Simulation summary

r2SCAN run on Ag2TiZr2 (Cmmm) finished: imaginary part of the interband dielectric function at 3 eV = 12, imaginary part of the interband dielectric function at 5 eV = 7.1